Computed values

According to r²SCAN+rVV10, the band of the Si-O stretch of OH bonded to Si and Zr (one mode per cell) at the reacting site after the step O-SiMe3* + ZrCl4 → O-ZrCl3* + SiMe3Cl (earlier: SiMe3(NMe2) binds at O-H and loses NMe2 as HNMe2) on (101) surface of α-cristobalite SiO2 with 4.9 Q³ silanols/nm² (1.6 nm² cell) (remark: such values missed their lab check in r2SCAN+rVV10; the product may have lower forms; less sure, as it couples to atoms that were held) has a wave number (harmonic) of 836 cm^-1.